{"formula": "reactant complex of the gas-phase reaction Al(CH3CH(CH3)O)(CH3)2 + Si(NH2)4 → Al(NHSi(NH2)3)(CH3)2 + CH3CH(CH3)OH", "case": "singlet; second reactant: a molecular model of an amino group; surface modeled: silicon nitride", "xc": "ωB97X-D3(BJ)", "d(H–O) for the bond formed by the reaction [angstrom]": 2.00, "Mayer bond order for the hydrogen–oxygen bond established in the course of the reaction": 0.06}
{"formula": "amorphous ZrO2 on amorphous Al2O3", "case": "Zr atom (bonded to 5 O at 1.99 to 2.32 Å; 2.3 Å from the defect's centre; 2.0 Å into the amorphous ZrO2 from the interface) at an O vacancy (charge +2; 3.1 Å into the amorphous ZrO2 from the interface) in a stack", "xc": "r²SCAN ΔSCF on HSE06 geometries", "remark": "atoms' shifts narrowly missed their lab check; one small model of the interface; includes a wider rearrangement of the stack", "Zr 3d core-level shift relative to the same atom in the defect-free structure [eV]": 0.71}
{"formula": "methylated amorphous SiO2 (a model of SiOCH), with 2.8 Si-CH3 and 1.4 OH per nm²", "case": "reaction O-H* + TiI4 → O-TiI3* + HI, 1.45 nm² cell", "xc": "r²SCAN+rVV10", "remark": "this method missed its lab check on barriers; one patch of a glass that a learned potential made; the slab may have a lower form", "barrier height measured from the adsorbed state [eV]": 0.50, "apparent activation energy relative to the separated reactants [eV]": -0.10}
{"formula": "otherwise clean Si(001)-2×1, with one C atom just under the site", "case": "reaction Cl* + H* → HCl(g) (recombinative desorption) at the two atoms of one dimer (Si-Cl and Si-H), 2.36 nm² cell", "xc": "HSE06-D3(BJ)//r²SCAN+rVV10", "remark": "not checked against measurements", "reaction energy with products at infinite separation [eV]": 3.11}
{"formula": "amorphous InGaZnO4 (cooled at 270 K/ps)", "case": "Zn atom (neighbours O at 1.90, 2.00 and 2.04 Å; H at 1.66 Å; nearest metal Ga at 2.80 Å; 1.66 Å from the defect) at an O vacancy holding one H (charge -1; as H on metal; the missing O was bonded to 1 In and 3 Zn; nearest metals In at 1.6 Å, In at 1.8 Å, Zn at 2.0 Å, Zn at 3.6 Å and In at 3.9 Å)", "xc": "LAK ΔSCF on r²SCAN geometries", "remark": "not checked against measurements; a learned potential made the glass; metals trap two of the electrons, and in HSE06 such forms are almost never as stable as charge +1; includes a lasting rearrangement of the glass; without the cell's charged background, about 0.2 eV higher per unit of positive charge", "XPS chemical shift ΔEb of the Zn 2p level relative to its mean in the defect-free film [eV]": 0.39}
{"formula": "isolated Sc⁰–Hf⁰ atom pair", "case": "lowest electronic state found, head-on collision, by centre-of-mass energy", "xc": "scalar-relativistic CCSD(T)", "remark": "not checked against measurements; lacks spin-orbit coupling, which matters here", "r_min(E = 10 eV) [angstrom]": 1.581, "r_min(E = 30 eV) [angstrom]": 1.347}
{"formula": "Si2N2O/Si(001)", "case": "Si dangling bond (backed by three Si, a centre of the Pb family) near the interface, 0.8 Å into the Si from interface 1, total charge -1, reaction: Si-H + H in a bond of the channel → bare Si + H2", "xc": "HISS + transition-state theory with a kT/h prefactor", "remark": "one path at one site in one model; the bonds that change differ from those named; the same calculation in HSE06 missed its lab check", "log10(kf/s⁻¹) with zero-point energy correction at 125 °C": -1.6, "log10(kf/s⁻¹) with zero-point energy correction at 400 °C": 4.5, "log10 of the ZPE-corrected reverse rate constant in s⁻¹ at 125 °C": 8.8, "log10 of the ZPE-corrected reverse rate constant in s⁻¹ at 400 °C": 10.7}
{"formula": "aqueous SiF3-CH2SiH3 + F⁻ reaction (Si-C cleavage, SiC or SiCO cluster model)", "case": "3 further explicit waters, etchant at 1 mol/L, associative path", "xc": "PBE0-D3(BJ)/SMD//B3LYP-D4", "remark": "this method missed its lab check; no saddle was found, so a constrained structure stands in for it; in ωB97M-V/SMD it lies below a neighboring minimum, so is no barrier from that side", "ΔG of TS1 for Si-F bond formation at 25 °C with respect to the separate reactants [kJ/mol]": 33.1}
{"formula": "SiHCl3 adsorbed on fluorinated β-Ga2O3(010) with 2.9 terminal and 8.7 bridging F per nm²", "case": "coverage 0.73 per nm², intact", "xc": "HSE06-D3//r²SCAN+rVV10", "remark": "not checked against measurements; the surface is metastable, as it has a lower form; at best metastable, as a reacted form is lower in r2SCAN+rVV10", "adsorption energy, defined as E(adsorbate/surface) − E(surface) − E(free adsorbate) [eV]": -0.83}
{"formula": "gas-phase dissociation HfCl4(NMe3)⁺ (in loosely held pieces) → HfCl4⁺ + NMe3", "xc": "ωB97M-V//ωB97X-D3(BJ)", "remark": "not checked against measurements", "dissociation energy at 0 K [eV]": 3.99}
{"formula": "[Sn(OH)2(H2O)](aq)", "case": "trigonal pyramidal, singlet", "xc": "ωB97M-V/SMD//B3LYP-D4 with 12 explicit outer waters", "mean total intrinsic atomic orbital (IAO) charge of the outer-shell waters [e]": -0.12}
{"formula": "zinc-blende BP", "sg": "F-43m", "case": "O on P's site", "xc": "r2SCAN", "unpaired-electron count n_unp at a net charge of +1": 0.0, "unpaired-electron count n_unp at a net charge of 0": 1, "on-site magnetic moment of O in the 0 charge state, integrated over the PAW sphere [μB]": 0.04}
{"formula": "gaseous GeF2(OH)2", "case": "name: difluorodihydroxygermane", "xc": "binary-encounter-Bethe (BEB) theory on Hartree-Fock orbitals with an ωB97M-V threshold", "remark": "not checked against measurements", "electron-impact total ionization cross section (TICS) at 15 eV [Å²]": 0.0923, "electron-impact total ionization cross section (TICS) at 20 eV [Å²]": 0.930, "electron-impact total ionization cross section (TICS) at 30 eV [Å²]": 3.30, "electron-impact total ionization cross section (TICS) at 50 eV [Å²]": 5.88, "electron-impact total ionization cross section (TICS) at 70 eV [Å²]": 6.95, "electron-impact total ionization cross section (TICS) at 100 eV [Å²]": 7.41}
{"formula": "β-ZrF4 (-111) surface", "case": "reaction Zr* + F* + SiCl4(g) → ZrCl* + SiFCl3(g) at a top Zr atom (originally bonded to 6 F), 1.80 nm² cell", "xc": "HSE06-D3(BJ)//r²SCAN+rVV10", "remark": "not checked against measurements", "reaction energy ΔE for taking up the ligand [eV]": -0.24}
{"formula": "amorphous Si3N4 surface with 4.3 NH2 and 4.3 NH groups per nm² after MoO2Br2 reacts with N-H* to form N-MoO2Br* and release HBr", "case": "reaction MoO2Br* + H2 → MoHO2* + HBr, 1.16 nm² cell", "xc": "optB88-vdW//r²SCAN+rVV10", "remark": "not checked against measurements; its edge-sharing tetrahedra may be unusually reactive; one patch of a glass that a learned potential made; the adsorbed by-product has given its proton to another atom; the precursor's own reaction is doubtful; the slab has a lower form", "reaction energy with the products still adsorbed, referenced to the separated reactants [eV]": 0.59, "ΔE_des (gaseous product) [eV]": 0.85}
{"formula": "a-HfO2 with an OH site density of 6.7 sites/nm²", "case": "butanal adsorbed, 1.19 nm² cell", "xc": "ωB97M-V//r²SCAN+rVV10", "remark": "not checked against measurements; one patch of a glass that a learned potential made", "energy change on adsorption of the intact molecule (negative if bound) [eV]": -1.28}